| Formula | Symmetry | Case | Method | Remark | Result |
|---|---|---|---|---|---|
| Sc2AlN3(110) surface | I4/mmm | thickness t = 8.8 Å | LDA | - | calculated smallest direct gap 0.647 eV |
| BaMn2P2 | I4/mmm | - | PBEsol | - | volume 18 Å³ per atom |
| In4As2PSb | I-4 | - | PBEsol | - | volume 29 Å³ per atom |
| T2-MgAl2C2 | - | - | HSE06 | - | calculated widest gap near the Fermi level 2.516 eV; calculated gap between filled and empty levels 2.516 eV |
| α-Fe(110) surface | - | thickness t = 9.9 Å | PBEsol | - | density of states within about 0.2 eV of the Fermi level 1.148 states/eV per atom; spin polarisation near the Fermi level 21.81 %; largest spin moment on one atom 2.427 μB |
| Rb2SnF6(10-10) surface | P-3m1 | thickness t = 10.7 Å | HSE06@PBE | - | electron affinity 1.7 eV |
| BiI | P-1 | Br incorporated on the I sublattice (site 4 of 4), 1-in-16 replacement | PBE+D3(BJ) | - | lattice constant a 4.376 Å; lattice constant b 7.468 Å; lattice constant c 19.89 Å; mean distance from the doped site to its 2 nearest neighbours 2.957 Å; change in volume per atom -0.704 % |
| BaScGa8(010) surface | C2/m | thickness t = 9.2 Å | rev-vdW-DF2 | - | density of states within about 0.2 eV of the Fermi level 0.337 states/eV per atom |
| BiSbTe3 | P2/m | 2D sheet, layer count 1 | PBE+D3(BJ) | - | ionization potential 5.1 eV |
| beta-SnF2(001) surface | P2_12_12_1 | thickness t = 8.2 Å | PET-OMat-S (machine-learned potential) | - | surface energy 0.1 J/m² |
| In3GaN4 | P3m1 | O incorporated on the N sublattice (site 2 of 4), 1-in-16 replacement | LAK | doubtful: it includes the strain energy of another functional's geometry | substitution energy -2.3 eV |
| HfZr3N4 | Imm2 | (100) surface, 4.7 Å film | PET-OMat-S (machine-learned potential) | - | surface energy 2.0 J/m² |